- LN-type ZnTiO$_3$: SOGGA energy relative to the R$\bar{3}$ phase 26.98 meV atom⁻¹
- CaSnO$_3$ (Imma): DFT-HSE06 (remark: doubtful: it includes the strain energy of another functional's geometry) energy relative to the R$\bar{3}$ phase 27.73 meV atom⁻¹
- lithium niobate-type ZnGeO$_3$: DFT-HSE06 (remark: doubtful: it includes the strain energy of another functional's geometry) energy relative to the R$\bar{3}$ phase 72.38 meV atom⁻¹